| compound | symmetry | system | functional | remark | result |
|---|---|---|---|---|---|
| HfZr3CN3 | P4mm | tungsten on the zirconium site (WZr) (next to 6 N), 1 in 12 | HSE06 | doubtful: it includes the strain energy of another functional's geometry | substitution energy 4.26 eV |
| Y3Pt2Si3(010) | Cmcm | 10.3 Å film | r2SCAN | - | calculated band gap 0.00 eV |
| Ti2VSi3(010) | Amm2 | 3.7 Å film | LDA | doubtful: it includes the strain energy of another functional's geometry | surface energy 2.51 J/m² |
| IrCo(10-11) | P-3m1 | 4.4 Å film | HISS | doubtful | work function 4.63 eV |
| BaTa4O6 | P4/mmm | potassium on the barium site (KBa), 1 in 4 | PBEsol | - | density of states within about 0.4 eV of the Fermi level 0.206 states/eV per atom |
| Ta4MoS3Se7 | R3m | neutral selenium vacancy defect (VSe) (site 6 of 7), 45-atom cell, from the pure elements | r2SCAN+SOC | doubtful: it includes the strain energy of another functional's geometry | defect formation energy 2.59 eV |
| HfNi11P | C2/m | neutral Ni vacancy (next to 2 Hf, 9 Ni and 1 P), 26-atom cell, from the pure elements | r2SCAN | - | defect formation energy 1.14 eV |
| RbKMg2BiSb | Imm2 | - | mBEEF | - | volume 34.2 Å³ per atom |
| Ti2Mo2S5Te3 | P3m1 | - | r2SCAN+rVV10 | - | density of states within about 0.4 eV of the Fermi level 0.403 states/eV per atom |
| BeCd3S4 | I-42m | Zn substituting for Cd (site 2 of 2), 1 in 12 | r2SCAN | - | lattice constant a 5.614 Å; lattice constant c 11.01 Å; mean distance from the doped site to its 4 nearest neighbours 2.357 Å; change in volume per atom -1.661 % |
| VNi | P4/mmm | (110) surface, 7.0 Å film | PET-OMat-S (machine-learned potential) | - | surface energy 2.70 J/m² |
| CdSn4Te5 | I4 | - | r2SCAN | - | volume 31.4 Å³ per atom |
| Al7SiP6As2 | Imm2 | middle pair | LDA | - | calculated widest gap near the Fermi level 1.239 eV; calculated gap between filled and empty levels 0.000 eV |
| CrCo(001) | Pmma | 12.9 Å film | PBEsol | - | work function 4.37 eV |
| Np4SO3 | Pm-3m | bromine on the sulfur site (BrS), 1 in 4 | OFR2 | - | net spin moment of the cell 53.99 μB; largest spin moment on one atom 3.617 μB |
| Mg2La2BiSbO | Cmcm | - | HSE06 | - | calculated band gap 0.00 eV |